{"compound": "MnFe2Ni", "space_group": "P-6m2", "method": "PBEsol", "remark": "doubtful", "longitudinal sound velocity v_l (polycrystalline) [km s⁻¹]": 6.948, "transverse acoustic velocity v_T in polycrystalline form [km s⁻¹]": 3.918, "Debye temperature (elastic) [K]": 599.4}
{"compound": "Si₄C₃Ge", "space_group": "#6", "system": "neutral Si-site vacancy (V_Si) (site 4 of 8), 32-atom supercell, referenced to the pure elements", "method": "PET-OMat-S (machine-learned potential)", "formation enthalpy [eV]": 0.8}
{"compound": "Ga2SeS", "system": "neutral S-on-Ga antisite (next to 1 Ga, 2 S and 1 Se) in a sheet, 32-atom cell", "method": "HISS", "remark": "doubtful", "ionization energy [eV]": 6.6}
{"compound": "SnGeO4", "space_group": "Pmmm", "system": "(100) surface, 7.6 Å film", "method": "rigid-ion Morse (force field)", "surface energy [J/m²]": 2.4}
{"compound": "ordered Cs₀.₅K₀.₅InO", "space_group": "#1", "method": "r2SCAN", "average volume per atom [Å3/atom]": 26}
{"compound": "CoPt", "space_group": "#129", "system": "(001) facet, thickness t = 14.4 Å", "method": "r2SCAN", "mean NN distance [Å]": 2.508, "distance between the top and bottom atomic planes of the slab [Å]": 12.00, "minimum interatomic distance [Å]": 2.404}
{"compound": "Mg₃IrCu", "space_group": "#63", "method": "r2SCAN", "ΔH_f [eV/atom]": -0.2}
{"compound": "Y₂TiMnGa₂B", "space_group": "#8", "method": "HSE06", "computed energy band gap [eV]": 0.0}